crystal	symmetry	case	method	remark	binding energy to the dislocation (positive if they attract, Fermi level at mid-gap, charge +1 at the core and -1 in the bulk) [eV]	binding energy to the dislocation (positive if they attract, charge -1) [eV]
GaAs (gallium monoarsenide)	F4̄3m	Si_As substitutional defect in the As core of a 60° full dislocation, Burgers vector 1/2⟨110⟩, line along ⟨110⟩, glide plane (111), core structure: glide set, with a 5/7 ring and a single period, one defect per 16.0 Å of line	r²SCAN	this method missed its lab check in Si; includes the potential of a charged line, which depends on the cell	0.71	0.28